Computed values

At the WC level, GeSiS4 (I-4) (+3.6% uniaxial strain along [110], other dimensions held) (remark: doubtful) shows a hole mass (harmonic mean over directions) of 1.218 m_e.
At the DFT-LDA level, Ga₂AlBP₄ (P3m1, No. 156) shows a hole mass (harmonic mean over directions) of 0.296 m_e.